formula & case & method & remark & ¹⁷O quadrupolar coupling constant C_Q [MHz] \\
\hline
low-density amorphous InGaZnO4 (5.53 g/cm³) & O atom (bonded to 2 Ga and 1 Zn; 3.15 Å from the defect) at an O vacancy holding one H (charge +1; as H on metal; the missing O was bonded to 1 In, 2 Ga and 1 Zn; nearest metals Ga at 1.7 Å, In at 2.5 Å, Ga at 2.6 Å, Zn at 2.7 Å and Ga at 3.4 Å) & LAK on r²SCAN geometries & such values missed their lab check; a learned potential made the glass & 4.78 \\